{"compound": "Pb₃C", "space_group": "No. 67", "method": "hybrid DFT (HSE06)", "N(E) within ~0.2 eV of EF [states/eV per atom]": 0.331}
{"compound": "MgPd₅Zn₂", "space_group": "No. 139", "method": "DFT (r2SCAN)", "N(E) within ~0.2 eV of EF [states/eV per atom]": 0.192, "arithmetic mean of the Voigt and Reuss shear moduli [GPa]": 53.34, "Hill Young's modulus EH [GPa]": 143.0, "elastic stiffness coefficient c11 [GPa]": 220.6, "elastic stiffness coefficient c12 [GPa]": 90.93, "elastic stiffness coefficient c13 [GPa]": 136.7}
{"compound": "WO₂", "space_group": "No. 60", "method": "r²SCAN+rVV10", "N(E) within ~0.4 eV of EF [states/eV per atom]": 0.247}
{"compound": "PdGeSe₄", "space_group": "No. 10", "method": "DFT (LDA)", "remark": "doubtful: it includes the strain energy of another functional's geometry", "formation energy [eV atom⁻¹]": -0.24}
{"compound": "TaSn3S8", "space_group": "P-3m1", "system": "-1% biaxial strain in the (0001) plane", "method": "r²SCAN+D3(BJ)", "mean atomic volume [Å³ per atom]": 21.7}
{"compound": "CsY₂TlTe₄", "space_group": "No. 187", "system": "(0001) in-plane biaxial strain of +2.4%, no out-of-plane cell relaxation", "method": "hybrid DFT (HSE06)", "calculated smallest direct gap [eV]": 2.651, "hole effective mass mh* harmonically averaged over directions [mₑ]": 0.656, "E_strain [meV per atom]": 8.683, "average in-plane normal stress (+ tensile, − compressive) [GPa]": 1.518}
{"compound": "CsCl-type CoSi", "space_group": "Pm-3m", "system": "+0.8% uniaxial strain along [001]", "method": "DFT (r2SCAN)", "remark": "doubtful: the average over energy may be far from the value at the Fermi level itself, and can even change the other way", "N(E) within ~0.2 eV of EF [states/eV per atom]": 0.510}
{"compound": "Eu₂YAl₆Ge₆", "space_group": "No. 162", "method": "DFT (r2SCAN)", "remark": "doubtful: it includes the strain energy of another functional's geometry", "formation energy [eV atom⁻¹]": -0.51}